reaction Rh(MeCp)(chd)* → Rh(MeCp)* + chd* on Rh(111) precovered with 7.6 CO per nm², 1.57 nm² cell, chd: 1,3-cyclohexadiene by optB88-vdW//rev-vdW-DF2 (remark: the same calculation in rev-vdW-DF2 missed its lab check on clean surfaces' barriers; the barrier may be too high, as the path starts above the reactants' lowest state; any barrier to entering the layer is left out) -> transition-state energy relative to the gas-phase reactant -0.98 eV
cubic AlSb (F-43m), primary Al recoil, 7.57 eV PKA bonded to 4 Sb, 144-atom supercell, 0 K, recoil along [0.34 0.92 -1], 49° from the direction to a bonded neighbor, impact parameter 1.1 Å relative to the Al atom 4.2 Å ahead, single trajectory by r2SCAN molecular dynamics -> displacement of the primary knock-on atom from its lattice site at 404.6 fs 5.36 Å, displacement of the primary knock-on atom from its lattice site at 609.13 fs 5.18 Å
rock salt PbSe, lead-site erbium, each chemical potential set to the energy per atom of the pure element by rev-vdW-DF2 with HSE06 band edges (remark: the guest's 4f shell is frozen; not checked against measurements) -> formation energy with the Fermi level at midgap -3.24 eV, most stable charge state with the Fermi level at midgap 1 e
an antiparallel bilayer of CdI2 in AbC AcB stacking, sites lettered from the bottom, anions in capitals by r2SCAN+rVV10 -> spacing of the atomic planes bounding the van der Waals gap 3.494 Å, in-plane rigid-layer mode frequency 11.4 1/cm, rigid-layer breathing mode frequency 22.1 1/cm
(001)-oriented polar orthorhombic Hf0.5Zr0.5O2 (space group Pca2_1) between short-circuited tantalum-terminated TaN(111) electrodes, 8 cation planes thick, ordered alloy, rock-salt TaN strained to fit the film, abrupt single-domain model, polarization counted from cubic fluorite, with 1/2 O added and 1/2 H added for each outermost cation at its top interface, polarized toward the top interface by PBEsol on r2SCAN+rVV10 geometries (remark: not checked against measurements; an electrode reconstructed) -> electric field in the film perpendicular to the interfaces (positive in the polarisation direction) 1.7 MV/cm
amorphous indium gallium zinc oxide with an atomic ratio of In:Ga:Zn = 2:3:1, Ga atom (with a share of the trapped electrons; neighbours O at 1.85, 1.90 and 1.93 Å; nearest metal Ga at 2.44 Å; 1.69 Å from the defect) at an O vacancy (charge 0; the missing O was bonded to 1 In and 2 Ga; nearest metals Ga at 1.7 Å, Ga at 1.8 Å, In at 2.6 Å, In at 3.2 Å and Zn at 3.5 Å) by r2SCAN (remark: a learned potential made the glass) -> sphere-projected s population difference for the same atom (defective minus defect-free) 0.09
trigonal Pt2Al3 (P-3m1), freestanding 0.85-nm-thick (01-12)-oriented thin film, at 300 K, for charge transport in the [01-1-1] direction in a slab of 12 atomic planes by r2SCAN (remark: not checked against measurements) -> ballistic conductance divided by width (Gb/W) 3.56 G₀/nm, ballistic conductance per unit cross-sectional area 0.326 ×10¹⁵ S/m², ballistic conductance per unit area normalised by its bulk value 0.741, electrical conductivity normalized to the bulk value for the same constant relaxation time 0.408
loss of one H atom from adsorbed CH2CCHCO to the Al/Ru-terminated RuAl(110) surface, leaving CHCCHCO* and H* by r2SCAN+rVV10//rev-vdW-DF2 (remark: the same calculation in rev-vdW-DF2 missed its lab check; the slab's lower magnetic state isn't used) -> energy barrier for the surface reaction from the adsorbed initial state 0.07 eV
Ir substituted for one Ti atom 0.2 Å below the TiN(100) surface by r2SCAN+rVV10 on rescaled rev-vdW-DF2 geometries (remark: the same calculation in rev-vdW-DF2 missed its lab check on pure metals) -> formation energy of substitutional Ir on the Ti site (referenced to the elemental solids) 5.55 eV, energy of segregation from the corresponding site 4.2 Å deep to this site (negative if favorable) -1.52 eV
beta-Si3N4 (P63/m), silicon-site carbon, total magnetic moment 0 μB for q = -2 and 1 μB for q = -3 by HSE06 (remark: one charge is never the lowest (negative U)) -> E(2−/3−) - E_VBM 5.38 eV, E_CBM - E(2−/3−) 0.39 eV
adsorbate-free Ru(0001), C atom (bonded to 3 H and C; one of 6 alike) of intact adsorbed 2,2,6,6-tetramethyl-3,5-heptanedione (enol), at a coverage of 0.63/nm² by r2SCAN+rVV10 -> min. C-H bond distance 1.09 Å, longest C–H bond 1.12 Å, C–C bond length 1.53 Å, z coordinate relative to the highest non-hydrogen atom of the slab without adsorbate 3.0 Å
interstitial oxygen close to the interface of a-HfO2 on 1L WSe2, 0.2 Å into the monolayer WSe2 from interface 1, bonded to 1 Hf + 1 Se at charge 0, bonded to 3 Hf at charge -2 by HISS (remark: one site in one model; shallow levels aren't counted; the defect moves or rebonds away from this site; its depth differs with its charge) -> thermodynamically stable charge state for a Fermi energy at the VBM of single-layer WSe2 0.00 e, charge state with the lowest formation energy for EF at the CBM of ML WSe2 -2 e
rutile (TiO2), complex of titanium-site magnesium and titanium-site magnesium, charge -1, spin 1/2, about C1 symmetry, nucleus: Mg with 6 O at 1.90 to 2.07 Å, part of the defect, 2.07 Å from the atom with the most spin by HSE06 (remark: this charge is never the stable one; the isotropic part lacks core polarization) -> isotropic part of the ²⁵Mg hyperfine tensor 1.77 MHz, ²⁵Mg axial hyperfine parameter b (A∥ = a + 2b) -0.24 MHz
a-In-Ga-O (cation ratio In:Ga = 2:1), O atom (bonded to 2 In and 2 Ga at 1.98 to 2.27 Å), melt-quench model no. 6, without defects by r2SCAN with semicore states (remark: such values missed their lab check; a learned potential made the glass) -> oxygen-17 quadrupolar coupling C_Q 1.95 MHz
a-Ga-Zn-O (cation ratio Ga:Zn = 2:1), O atom (bonded to 2 Ga and 2 Zn; 3.65 Å from the defect) at interstitial H (charge -1; as H on metal; nearest metals Ga at 1.6 Å, Ga at 2.7 Å, Zn at 2.8 Å, Zn at 3.0 Å and Ga at 3.0 Å) by LAK on r2SCAN geometries (remark: such values missed their lab check; a learned potential made the glass; usually not the lowest form at this charge; includes a lasting rearrangement of the glass; the sign means little, as η is near 1) -> oxygen-17 quadrupolar coupling C_Q -3.24 MHz
aqueous cleavage of the Si-H bond of SiH(CH3)2-H (a cluster model of hydrogen-rich SiC or SiCO) by water, direct pathway with no adduct intermediate, in pure water, 3 extra water molecules treated explicitly by PBE0-D3(BJ)/SMD//B3LYP-D4 (remark: this method missed its lab check) -> free energy of the pre-reaction complex with respect to the isolated reactants at 25 °C 19.4 kJ mol⁻¹, Gibbs free energy of activation for Si–O bond formation, Si–H bond cleavage and 4 H transfers at 25 °C relative to the separated reactants 139.3 kJ mol⁻¹, Gibbs free energy of the product complex relative to the separated reactants at 25 °C -50.4 kJ mol⁻¹
monoclinic HfO2, complex of hafnium-site calcium and hafnium-site tungsten, charge -2, spin 1, about C1 symmetry, nucleus: O with 2 Hf at 2.04 to 2.09 Å and 1 W at 2.07 Å, 2.07 Å from the atom with the most spin by HSE06 -> local p-channel spin population (PAW-sphere projection) 0.020 electrons
GaN(0001) with three Cl for every four top Ga atoms and adsorbed WF6, molecular adsorption, coverage 0.95 nm⁻² by HSE06-D3//r2SCAN+rVV10 (remark: not checked against measurements; the slab has an unscreened polarization field) -> E_ads (negative for stable adsorption) -0.32 eV
rhombohedral LaAlO3 (R-3c), Ti on Al's site, in its lowest form at each charge by HSE06 (remark: rough, as the host's stress is far from linear; not checked against measurements) -> minimum principal component of the elastic dipole tensor, charge state +1, Fermi level at the valence band maximum (positive for expansion) 6.3 eV, second-largest principal value of the elastic dipole tensor Pij at q = +1 with the Fermi level at the valence band edge (positive sign for expansion) 6.9 eV, highest principal component of the elastic dipole tensor, P_max (charge state +1, Fermi level at the valence band maximum, positive for expansion of the host) 6.9 eV
clean Cu2O(111), reacted SiCl4 (split into Cl3Si (on Cu and O) and Cl (on Cu)), at a coverage of 0.81/nm² by r2SCAN on r2SCAN+rVV10 geometries (remark: another termination may be more stable; the surface is metastable, as it has a lower form; includes a rearrangement of the slab; other products may be lower) -> change in the vacuum energy level from the adsorbate-free to the adsorbate-covered surface -0.08 eV
an extra N atom in amorphous Al60Ti40, in one cell, at the highest saddle of the easiest endless path, with nearby atoms Al 1.83, Ti 1.94, Ti 2.01, Ti 2.14, Ti 2.17 Å away by r2SCAN (remark: a learned potential made the glass) -> Bader atomic charge q(N) -1.99 e, approximate partial molar volume of nitrogen (per atom) 8.1 Å3, change in the cell's magnetic moment on adding N 0.20 μB, largest shift in a host atom's position (one aluminum atom) 0.63 Å
amorphous SiOₓ with x = 1.75 (modelled as Si40O70), reaction Si-Si + HBr → Si-Br + H-Si of one molecule with one Si-Si bond, at one 2.38 Å bond picked as typical, with the attacked Si bonded to 3 O and 1 Si, and the leaving Si to 3 O and 1 Si at angles of 107°, 108° and 118° to the bond, at the transition state by r2SCAN+rVV10 (remark: the glass is a bond-switching model; other bonds change too) -> imaginary vibrational frequency with the remaining glass atoms frozen 755 1/cm, Si···Si separation between the attacked centre and the departing atom 2.73 Å, Si–Br_mol distance at the attacked Si 2.89 Å, distance between the attacking molecule's bromine and the transferring hydrogen 1.89 Å, r(leaving Si···transferred H) 1.91 Å
displacement of H2O from [Cr(NH2OH)(H2O)5]³⁺ by NH2OH to form [Cr(NH2OH)2(H2O)4]³⁺ in aqueous solution, ligand, in any protonation state: hydroxylamine by r2SCAN-D4/SMD//B3LYP-D4 with 12 explicit outer waters (remark: the same calculation in ωB97M-V/SMD missed its lab check; the method's mean absolute error on like measurements is 2.9 log units) -> log10 of the stability constant at 25 °C 5.4
zinc-blende SiGe (F-43m), P on Ge's site next to a vacancy of Si, an ordered alloy, net spin 0 μB at charge +1 and 1 μB at charge 0 by r2SCAN (remark: one charge would lose its carrier to a band; such energies were too low in their lab check) -> Eem for electron capture at q = +1 (vertical, if radiative) 0.72 eV, vertical hole photoionization energy of the defect in charge state +1 0.05 eV